First-principles data

Ba₃Au₄Ga₄ (No. 71) / r²SCAN / unscreened plasma energy of the conduction electrons: 3.65 eV / minimum principal-axis bare plasma energy ħω_p,min: 2.68 eV / lowest plasmon energy ħω_pl: 10.46 eV / LSPR quality factor −ε′/ε″ (λ = 633 nm): 0.63 / solar-weighted absorptance of an optically thick sample: 36 % / T_vis of a 10 nm film: 35 %
ZrWMo₁₄ (No. 65) / r²SCAN / unscreened plasma energy of the conduction electrons: 7.38 eV / minimum principal-axis bare plasma energy ħω_p,min: 7.11 eV / lowest plasmon energy ħω_pl: 11.12 eV / LSPR quality factor −ε′/ε″ (λ = 633 nm): 0.02 / solar-weighted absorptance of an optically thick sample: 33 % / T_vis of a 10 nm film: 14 %
K₃Cd₄F₁₂ (No. 204) / r²SCAN / unscreened plasma energy of the conduction electrons: 1.78 eV / lowest plasmon energy ħω_pl: 1.22 eV / transparency window width above the plasmon energy: 5.88 eV / solar-weighted absorptance of an optically thick sample: 80 % / T_vis of a 10 nm film: 99 % / mean imaginary dielectric constant ε₂ due to interband transitions at wavelengths of 800 to 2500 nm: 0.27
Y₂AuZn₃ (No. 69) / r²SCAN / unscreened plasma energy of the conduction electrons: 4.65 eV / minimum principal-axis bare plasma energy ħω_p,min: 4.30 eV / lowest plasmon energy ħω_pl: 12.90 eV / LSPR quality factor −ε′/ε″ (λ = 633 nm): 0.78 / solar-weighted absorptance of an optically thick sample: 35 % / T_vis of a 10 nm film: 43 %
Au₃Cd₅ (No. 140) / r²SCAN / unscreened plasma energy of the conduction electrons: 5.27 eV / lowest plasmon energy ħω_pl: 8.99 eV / LSPR quality factor −ε′/ε″ (λ = 633 nm): 1.3 / solar-weighted absorptance of an optically thick sample: 20 % / T_vis of a 10 nm film: 17 % / hyperbolic spectral bandwidth Δ(ħω): 0.00 eV
HfMo₂ (No. 194) / r²SCAN / unscreened plasma energy of the conduction electrons: 4.04 eV / minimum principal-axis bare plasma energy ħω_p,min: 3.53 eV / lowest plasmon energy ħω_pl: 20.42 eV / LSPR quality factor −ε′/ε″ (λ = 633 nm): 0.10 / solar-weighted absorptance of an optically thick sample: 36 % / T_vis of a 10 nm film: 12 %
HfZrRuRh (No. 216) / r²SCAN / unscreened plasma energy of the conduction electrons: 5.25 eV / lowest plasmon energy ħω_pl: 12.07 eV / LSPR quality factor −ε′/ε″ (λ = 633 nm): 0.01 / solar-weighted absorptance of an optically thick sample: 43 % / T_vis of a 10 nm film: 34 % / mean imaginary dielectric constant ε₂ due to interband transitions at wavelengths of 800 to 2500 nm: 28
YZrMn₄Ge₄ (No. 123) / r²SCAN / unscreened plasma energy of the conduction electrons: 2.08 eV / minimum principal-axis bare plasma energy ħω_p,min: 1.87 eV / lowest plasmon energy ħω_pl: 16.58 eV / solar-weighted absorptance of an optically thick sample: 50 % / T_vis of a 10 nm film: 27 % / hyperbolic spectral bandwidth Δ(ħω): 0.00 eV
ordered Ga₀.₅Al₀.₅ (No. 2) / r²SCAN / unscreened plasma energy of the conduction electrons: 11.87 eV / minimum principal-axis bare plasma energy ħω_p,min: 11.30 eV / lowest plasmon energy ħω_pl: 14.67 eV / LSPR quality factor −ε′/ε″ (λ = 633 nm): 3.0 / solar-weighted absorptance of an optically thick sample: 7 % / T_vis of a 10 nm film: 7 %
Ta8Nb (I4/mmm) / r²SCAN / unscreened plasma energy of the conduction electrons: 8.09 eV / minimum principal-axis bare plasma energy ħω_p,min: 7.82 eV / LSPR quality factor −ε′/ε″ (λ = 633 nm): 0.64 / solar-weighted absorptance of an optically thick sample: 32 % / T_vis of a 10 nm film: 45 % / mean imaginary dielectric constant ε₂ due to interband transitions at wavelengths of 800 to 2500 nm: 7.0
LaCu₂SbAs (No. 129) / r²SCAN / unscreened plasma energy of the conduction electrons: 3.93 eV / minimum principal-axis bare plasma energy ħω_p,min: 1.89 eV / lowest plasmon energy ħω_pl: 14.68 eV / solar-weighted absorptance of an optically thick sample: 47 % / T_vis of a 10 nm film: 21 % / hyperbolic spectral bandwidth Δ(ħω): 0.00 eV
Co₂Ga₂Sn (No. 164) / r²SCAN / unscreened plasma energy of the conduction electrons: 3.37 eV / lowest plasmon energy ħω_pl: 15.97 eV / solar-weighted absorptance of an optically thick sample: 50 % / T_vis of a 10 nm film: 32 % / mean imaginary dielectric constant ε₂ due to interband transitions at wavelengths of 800 to 2500 nm: 28